Relaxed structures from a DFT study of one impact of a neutral 25 eV Xe atom on Si(100)-(2×1), with one Cl on each dimer atom; incident along the normal, on a line that passes 1.91 Å from Si 1.2 Å below the top and 0.14 Å from Si 2.5 Å below the top

They can include metastable forms, forms that only their symmetry keeps from distorting, and reference structures, such as a clean host or a free molecule. Many lattices were held, and may come from another functional. Learned potentials proposed many of the starting structures, and made any amorphous part.

A slab after an impact (16 Cl, 32 H, 144 Si and 1 Xe atoms), relaxed in r2SCAN with the first 64 atoms held:
193
Lattice="10.8715 10.8715 0 -10.8715 10.8715 0 0 0 27.6" pbc="T T F"
H 0.805 0.805 2.004
H 1.913 1.913 2.004
H -1.914 3.522 2
H 3.523 3.523 2.004
H -0.804 4.632 2
H 4.63 4.63 2.004
H -4.63 6.241 2.004
H 0.804 6.24 2
H 6.241 6.241 2.004
H -3.523 7.348 2.004
H 1.914 7.35 2
H 7.348 7.348 2.004
H -7.35 8.958 2
H -1.913 8.959 2.004
H 3.522 8.958 2
H 8.959 8.959 2.004
H -6.24 10.068 2
H -0.805 10.066 2.004
H 4.632 10.068 2
H 10.066 10.066 2.004
H -4.632 11.675 2
H 0.805 11.677 2.004
H 6.24 11.675 2
H -3.522 12.786 2
H 1.913 12.784 2.004
H 7.35 12.786 2
H -1.914 14.393 2
H 3.523 14.395 2.004
H -0.804 15.503 2
H 4.63 15.502 2.004
H 0.804 17.111 2
H 1.914 18.221 2
Si 0 0 2.927
Si -2.718 2.718 2.927
Si 2.718 2.718 2.927
Si -5.436 5.436 2.927
Si 0 5.436 2.927
Si 5.436 5.436 2.927
Si -8.154 8.154 2.927
Si -2.718 8.154 2.927
Si 2.718 8.154 2.927
Si 8.154 8.154 2.927
Si -5.436 10.872 2.927
Si 0 10.872 2.927
Si 5.436 10.872 2.927
Si -2.718 13.589 2.927
Si 2.718 13.589 2.927
Si 0 16.307 2.927
Si -1.359 1.359 4.286
Si -4.077 4.077 4.286
Si 1.359 4.077 4.286
Si -6.795 6.795 4.286
Si -1.359 6.795 4.286
Si 4.077 6.795 4.286
Si -9.513 9.513 4.286
Si -4.077 9.513 4.286
Si 1.359 9.513 4.286
Si 6.795 9.513 4.286
Si -6.795 12.231 4.286
Si -1.359 12.231 4.286
Si 4.077 12.231 4.286
Si -4.077 14.948 4.286
Si 1.359 14.948 4.286
Si -1.359 17.666 4.286
Si -2.718 5.436 5.626
Si 2.7 5.442 5.632
Si -0.001 8.153 5.623
Si -8.153 10.871 5.639
Si -2.712 10.854 5.632
Si 2.718 10.871 5.629
Si 8.148 10.89 5.63
Si -5.438 13.586 5.619
Si 5.436 13.59 5.623
Si -2.717 16.306 5.627
Si 2.736 16.302 5.632
Si 0.003 19.028 5.619
Si 0.014 2.703 5.655
Si 5.443 8.145 5.674
Si -5.451 8.169 5.655
Si -0.008 13.597 5.673
Si 4.042 4.045 6.952
Si -1.361 4.079 6.977
Si -4.075 6.794 6.977
Si 1.343 6.809 6.986
Si -6.819 9.536 7.03
Si -1.346 9.498 6.986
Si 4.068 9.524 6.988
Si 9.542 9.549 6.952
Si -9.488 12.206 7.029
Si -4.107 12.196 6.955
Si 1.37 12.221 6.988
Si 6.781 12.246 6.987
Si 4.092 14.934 6.987
Si -1.405 14.996 7.05
Si 1.393 17.695 6.955
Si -4.027 17.616 7.053
Si -2.729 2.737 8.33
Si -5.417 5.425 8.329
Si -0.02 5.448 8.33
Si -2.707 8.136 8.331
Si 2.688 8.181 8.34
Si 0.026 10.842 8.34
Si 5.409 10.903 8.342
Si -2.785 13.542 8.313
Si 2.747 13.565 8.343
Si -5.485 16.236 8.312
Si 0.045 16.377 8.316
Si -2.649 19.079 8.312
Si -5.463 10.909 8.382
Si -8.116 13.563 8.381
Si 2.68 19.05 8.383
Si 0.027 21.707 8.381
Si -2.731 16.321 9.125
Si 1.363 4.086 9.636
Si 4.051 6.778 9.622
Si -4.067 9.52 9.638
Si 6.81 9.54 9.623
Si -1.374 12.206 9.626
Si 9.504 12.226 9.637
Si 1.382 14.966 9.626
Si 4.073 17.657 9.637
Si -4.057 4.097 9.725
Si -1.377 6.777 9.727
Si -4.25 14.775 9.726
Si -1.187 17.845 9.725
Si 1.36 9.516 9.773
Si 4.074 12.23 9.773
Si -6.783 12.243 9.851
Si 1.348 20.374 9.851
Si -0.002 2.72 10.941
Si -5.434 8.153 10.94
Si 5.365 8.223 10.89
Si 0.064 13.527 10.894
Si 2.704 5.454 10.984
Si -2.698 10.859 10.989
Si 8.135 10.887 10.987
Si 2.73 16.291 10.987
Si -2.718 5.437 11.142
Si -0.029 8.126 11.095
Si 5.466 13.622 11.093
Si -8.153 10.874 11.214
Si 2.716 10.875 11.18
Si -5.458 13.567 11.341
Si 0.022 19.052 11.34
Si 1.281 1.438 12.434
Si -1.304 4.024 12.401
Si 1.337 6.751 12.406
Si -4.131 6.852 12.401
Si -6.717 9.436 12.432
Si -1.403 9.49 12.411
Si 4.118 9.472 12.449
Si 6.839 12.256 12.408
Si 4.102 14.997 12.408
Si 3.99 4.202 12.516
Si 9.389 9.604 12.519
Si -3.956 12.143 12.518
Si 1.313 12.279 12.455
Si 1.446 17.548 12.518
Si 6.248 7.343 12.788
Si -0.8 14.389 12.812
Xe -2.708 16.303 12.902
Si -2.227 2.258 13.627
Si 2.174 3.239 13.649
Si 0.463 4.946 13.625
Si -5.897 5.931 13.628
Si -7.608 7.637 13.65
Si -3.209 8.616 13.628
Si -0.52 0.549 13.651
Si 3.021 7.751 13.674
Si -4.917 10.326 13.651
Si 5.839 10.572 13.672
Si -0.403 11.174 13.679
Si 2.422 13.996 13.676
Si 4.658 6.057 13.828
Si 7.532 8.934 13.828
Si -2.102 12.805 13.836
Si 0.787 15.692 13.835
Cl -0.032 0.077 15.598
Cl -2.725 2.748 15.566
Cl 2.642 2.749 15.597
Cl -5.402 5.437 15.567
Cl -0.028 5.445 15.564
Cl -8.077 8.133 15.596
Cl -2.709 8.127 15.566
Cl 2.548 8.308 15.595
Cl 0.16 10.702 15.597
Cl -5.41 10.791 15.598
Cl 5.275 11.041 15.593
Cl 2.893 13.435 15.596
Cl 5.208 5.576 15.753
Cl 8.009 8.383 15.754
Cl -2.59 13.35 15.76
Cl 0.243 16.177 15.759
